First-principles data

[ωB97X-D3(BJ)] product complex of the gas-phase silylation NbH3Cp2 + SiH4 → NbH3(SiH3)Cp + CpH, multiplicity = 1: H-Si Mayer bond index for the longer of the additional bonds between the reactant fragments = 0.42, Σq_Hirshfeld (atoms of reactant 1) = 0.04 e